Calculated properties

With HSE06 on r2SCAN geometries, we obtain for an In atom (bonded to 5 O; 3.45 Å from the defect) at interstitial H (charge -1; as H on metal; nearest metals Zn at 1.6 Å, Zn at 2.0 Å, Zn at 2.5 Å, Zn at 2.7 Å and Zn at 3.1 Å) in amorphous InGaZnO_x (In/Ga/Zn molar ratio 1/1/4) (remark: such values missed their lab check, which had only other elements; a learned potential made the glass; usually not the lowest form at this charge) a ¹¹⁵In C_Q of -207 MHz. With ωB97M-V/SMD//B3LYP-D4, we obtain for the aqueous reaction HF + Si(OH)(OSiH3)(NHSiH3)2 → SiH3(NH2) + SiF(OH)(OSiH3)(NHSiH3) (undissociated molecules at 1 mol/L in pure water, no explicit solvent) (remark: checked against only a few measurements; the continuum hydrates HF too weakly) a ΔG at 25 °C of -69.6 kJ mol⁻¹ and a ΔE_elec of reaction of -60.5 kJ mol⁻¹. With ωB97M-V//r2SCAN+rVV10 with a CCSD(T) cluster correction, we obtain for the reaction O-SiH2I* + H2O → O-SiH2(OH)* + HI (co-reactant's ligand exchange; following O-H* + SiH2I2 → O-SiH2I* + HI; the grafted Si is bonded to one O of the surface) on α-cristobalite SiO₂(101) with 4.9 Q3 silanols (single Si-OH) per nm² (cell cross-section 1.63 nm² parallel to the surface) (remark: r2SCAN+rVV10 missed its lab check on barriers; the saddle covers only part of the step) a transition-state energy relative to the adsorbed state of 0.68 eV, a TS energy vs. separated reactants of 0.02 eV and an activation energy of the reverse reaction starting from an intermediate of 0.70 eV. Calculations on a shorted Hf₀.₅Zr₀.₅O₂ FeCAP (Pca21 phase, (001) orientation) with IrAl(110) on both sides (8 cation planes thick, ordered alloy, CsCl-type IrAl strained to fit the film, abrupt single-domain model, polarization counted from cubic fluorite, polarized from bottom to top, with one O vacancy in the outermost layer at the top interface, one per 79 Å², neutral cell, planes counted from the interface that the polarization points away from) with r2SCAN+rVV10 (remark: not checked against measurements) yield a local band energy relative to EF in cation plane 1, with the defect minus without of -0.03 eV, a local band energy relative to EF in cation plane 2, with the defect minus without of -0.05 eV, a local band energy relative to EF in cation plane 3, with the defect minus without of -0.07 eV, a local band energy relative to EF in cation plane 4, with the defect minus without of -0.10 eV, a local band energy relative to EF in cation plane 5, with the defect minus without of -0.12 eV and a local band energy relative to EF in cation plane 6, with the defect minus without of -0.16 eV. With RPBE at r2SCAN's lattice, we obtain for a N substitutional on O complexed with a N substitutional on O in monoclinic InGaZnO₄ (P2/m) (Ga and Zn ordered in rows, charge +1, Ci but nearly C2h symmetry, local vibrational mode: the 3rd highest of 3 found about its light atoms) (remark: its lab check passed, but had no case like this; the defect has a further local mode, which wasn't calculated) a harm. freq. of 728 cm⁻¹. Calculations on a Si substitutional on In in InP with r2SCAN+rVV10 yield a silicon Bader net charge at a total defect charge of +1 of 1.92 e. Calculations on the gas-phase ion-pair formation e⁻ + SnH2(NMe3) → SnH(NMe3)⁺ + H⁻ + e⁻ with PBE0-D3(BJ)//ωB97X-D3(BJ) (remark: not checked against measurements) yield a thermochemical threshold at 0 K of 7.94 eV. Calculations on an ordered monolayer of the thiol C11H22S (R-SH → RS* + ½ H2, R = undec-10-enyl) on bare Cu(111) with r2SCAN+rVV10 on rev-vdW-DF2 geometries (remark: not checked against measurements; without the metal adatoms that real thiolates bind; a small difference, which magnifies errors) yield a grafting energy per additional molecule between grafting densities of 3.64 and 4.55 nm⁻² (negative = favourable) of -1.7 eV and a grafting energy per additional molecule between grafting densities of 4.55 and 5.21 nm⁻² (negative = favourable) of -2.6 eV. With DD-RSH-CAM, we obtain for a C interstitial defect in orthorhombic GeAsSe (Pnna) a d_min(C–As), q = +1 of 1.97 Å, a d_min(C–Ge), q = 0 of 1.99 Å and a d_min(C–As), q = -2 of 1.99 Å. With optB88-vdW//rev-vdW-DF2, we obtain for the reaction Si2H6* → 2 SiH3* on Si-terminated C54-TiSi2(111) (remark: the same calculation in rev-vdW-DF2 missed its lab check; no saddle, as the path falls straight to the products) an E_max(proposed path) − E(adsorbed reactant) of 0.38 eV and an energy of the highest point on the proposed path relative to the gas-phase reactant of -0.14 eV. With DD-r2SCAN, we obtain for a Cl substitutional on O complexed with interstitial O in baddeleyite (ZrO₂) (lowest-energy structure taken separately for each charge) (remark: not checked against measurements) a lowest principal elastic dipole moment at charge +1 and EF = Ev (positive sign: defect expands the lattice) of 1.3 eV, a middle of the three eigenvalues of the elastic dipole P, charge state q = +1, Fermi level pinned at the VBM, P > 0 for expansion of 7.8 eV and a maximum principal elastic dipole, charge +1, EF − E_VBM = 0 (positive for expansion) of 22.5 eV. With a collision-limit estimate on CCSD(T)//PBE0-D3(BJ), we obtain for the gas-phase reaction MoCp(CO)2(NO) → MoCp(CO)(NO) + CO (remark: not checked against measurements; a ground state's spin is unsure) an upper bound on log10(k∞/s⁻¹) at 200 °C of -4.4, an upper bound on log10(k∞/s⁻¹) at 300 °C of -0.5 and an upper bound on log10(k∞/s⁻¹) at 400 °C of 2.3. Calculations on dissociative ionization of gaseous CH₃F into CH₃ + F⁺ + 2 e⁻ by electron impact with CCSD(T)//ωB97X-D3(BJ) yield a thermochemical threshold at 0 K of 21.99 eV. Calculations on the reaction AlH(CH3)2* + ScCl3* → AlH(CH3)2Cl* + ScCl2* on Al/Sc-terminated Al3Sc(111) with rev-vdW-DF2 (remark: this method puts whole depositions too far uphill) yield a reaction energy with each species adsorbed separately of 0.74 eV. With r2SCAN+rVV10, we obtain for a 5-atom Ag cluster on Ru(0001), with a full layer of H in fcc hollows (prior to any reaction with the substrate) (remark: this method missed its lab check) an energy of the heaped or upright form less the flat-lying form of -0.12 eV. With transition-state theory on r2SCAN+rVV10, we obtain for the reaction [C2H3O2]* + Mo(MeCp)(CO)2(NO) → [C2H3O2]Mo(MeCp)(CO)(NO)* + CO (Mo(MeCp)(CO)2(NO) = dicarbonyl(methylcyclopentadienyl)(nitrosyl)molybdenum) at a full inhibitor layer of acetic acid (bound by AcOH + OH* → C2H3O2* + H2O; 5.4 per nm²) on amorphous Al₂O₃ with 7.2 OH/nm² (at a gas pressure of 10 Pa, in a 1.11 nm² simulation cell) (remark: not checked against measurements; from a constrained structure, not a true saddle; one patch of a glass that a learned potential made; the reference layer relaxed to a lower form; the slab has a lower form; with estimated vibrations) an Ea(from adsorbed state, 250 °C) in the Arrhenius rate law of 1.59 eV, a log₁₀ of the Arrhenius prefactor for the surface reaction starting from the adsorbed state, in s⁻¹, at 250 °C of 11.7, a decadic logarithm of the rate coefficient in s⁻¹ for reaction out of the adsorbed state at 250 °C of -3.6, a log10 of the backward rate constant (s⁻¹) at 250 °C of 9.9 and a log10 of the fraction of impinging molecules that react at 250 °C of -15.8.